According to r2SCAN + Landauer transport, Ni at the Σ7 (321)[-111] symmetric tilt grain boundary in fcc Rh (substituting for Rh, 3.7 solute atoms per nm²) (remark: this method missed its lab check on pure metals' clean boundaries; what a magnetic solute adds depends strongly on the functional; the functionals differ on the solute's moment; may not be converged) has a Δγ$_{GB}$ (specific resistance change from the clean GB) of -0.043 fΩ m², a specific resistance of 0.461 fΩ m², an average electron reflection coefficient of 51.6 % and a G/A (Landauer) of 1.119 ×10¹⁵ S/m².
According to HSE06, Si on C's site next to Ti on Si's site in 4H-SiC [P63mc] (4H polytype, charge -1, spin 1/2, on the quasi-cubic site of C and the quasi-cubic site of Si, about Cs symmetry, nucleus: C with 4 Si at 1.87 to 1.89 Å, 3.99 Å from the atom with the most spin, mean of 2 alike) has a carbon-13 contact hyperfine coupling of 20.6 MHz, a ¹³C anisotropic hyperfine parameter b (A∥ = a + 2b) of 1.04 MHz, a site spin magnetisation (Voronoi-cell integration) of 0.011 electrons, a site-projected net spin of s character (PAW sphere) of 0.003 electrons and a PAW-sphere p spin population of the atom of 0.005 electrons.
At the r2SCAN+rVV10 level, the etch step (*O)3Si(OH) + HF(g) + NH3(g) → (*O)3SiF + H2O(g) + NH3(g) (HF replacing OH, with NH3 as the proton's relay) on hydroxylated low-cristobalite SiO$_{2}$(101) with 4.9 non-geminal silanols per nm² (1.63 nm² cell) (remark: other bonds change too; the saddle covers only a later part of the step) shows a difference in zero-point energy between the transition state and the adsorbed state (TS minus adsorbed) of -0.05 eV.
At the r2SCAN+rVV10//rev-vdW-DF2 level, Ta(CH$_{3}$)NCl$_{2}$* + H* → TaNCl$_{2}$* + CH$_{4}$* on the N-terminated ε-TaN(10-11) surface (remark: the same calculation in rev-vdW-DF2 missed its lab check) shows an E$_{a}$ relative to separately adsorbed reactants of 1.82 eV.
At the PBE0-D3(BJ)//ωB97X-D3(BJ) level, SiF2I2 + HI → SiFI3 + HF (gas-phase protonolysis) shows a heat of reaction ΔH at 298 K of 56.3 kJ mol⁻¹.
According to HSE06-D3(BJ)//r2SCAN+rVV10, the reaction Fe(hfac)2* → Fe vacancy + Fe(hfac)2(g) at a top Fe atom (originally bonded to 5 Cl) on FeCl2(10-14) (1.50 nm² cell) (remark: not checked against measurements; includes a rearrangement of the surface; the vacancy's form may be peculiar to r2SCAN+rVV10) has a ΔE$_{des}$ of the etch product of 2.17 eV.
According to optB88-vdW//rev-vdW-DF2, the elementary step Al(C$_{2}$H$_{5}$)$_{3}$F* → Al(C$_{2}$H$_{5}$)$_{3}$* + F* at the Al/Ru-terminated (110) surface of RuAl (remark: this method puts whole depositions too far uphill; a bond is so stretched that an adsorbate may be little more than its pieces) has a reaction energy at infinite separation of the adsorbed species of 0.18 eV.
According to HSE06-D3(BJ)//r2SCAN+rVV10 with a CCSD(T) cluster correction, the reaction N-SiHCl2* + H → N-SiCl2* + H2 (hydrogen abstraction by a radical; following N-H* + SiHCl3 → N-SiHCl2* + HCl; the grafted Si is bonded to one NH of the surface) on β-Si3N4(0001) with 6.0 NH2 and 6.0 NH per nm² (1.50 nm² cell) (remark: not checked against measurements; no saddle was found) has an overall energy barrier including desorption (largest rise from any state to a subsequent one) of 0.05 eV.